When the (110) surface of TiAg (P4/nmm) (6.0 Å film) is calculated with r2SCAN (remark: doubtful: it includes the strain energy of another functional's geometry), the surface energy is 1.80 J/m².
We ran LDA on the (10-10) surface of NiAs-type BiNi (10.7 Å thin film) (remark: doubtful: it includes the strain energy of another functional's geometry) and found that its surface energy is 1.08 J/m².
We ran PET-OMAD-S (machine-learned potential) on the (110) surface of cubic AsB (F-43m) (15.2 Å thin film) and found that its surface energy is 1.62 J/m².
When the (100) surface of AsNbSi (P4/nmm) (5.2 Å thin film) is calculated with LDA (remark: doubtful: it includes the strain energy of another functional's geometry), the surface energy is 2.28 J/m².
We ran r2SCAN on the (010) surface of In3GaAs2Sb2 (Cm) (8.8 Å film) and found that its surface energy is 0.49 J/m².
We ran PBE on the (010) surface of ordered GeS<sub>0.5</sub>Se<sub>0.25</sub>Te<sub>0.25</sub> (Cm) (9.9 Å thin film) (remark: doubtful: it includes the strain energy of another functional's geometry) and found that its surface energy is 0.25 J/m².
When the (001) surface of rutile-type F<sub>2</sub>Mg (4.6 Å thin film) is calculated with PBE, the surface energy is 1.04 J/m².
When the (11-20) surface of NiPd (R-3m) (6.6 Å thin film) is calculated with EAM (force field), the surface energy is 1.77 J/m².
When the (11-20) surface of CuPt-ordered GaAs<sub>0.5</sub>Sb<sub>0.5</sub> (R3m) (8.3 Å thin film) is calculated with PBEsol, the surface energy is 0.56 J/m².
We ran revPBE on the (001) surface of Au (Im-3m) (11.6 Å thin film) (remark: doubtful: it includes the strain energy of another functional's geometry) and found that its surface energy is 0.81 J/m². Measurements on Au (Fm-3m) find a mean surface energy of 1.35 J/m² (solid-vapor interface).
When the (10-11) surface of AlCu<sub>4</sub> (R-3m) (4.5 Å thin film) is calculated with SevenNet-0 (machine-learned potential), the surface energy is 1.35 J/m².
We ran PBE on the (100) surface of CrSi<sub>4</sub>W (Cmmm) (6.6 Å thin film) (remark: doubtful: it includes the strain energy of another functional's geometry) and found that its surface energy is 2.12 J/m².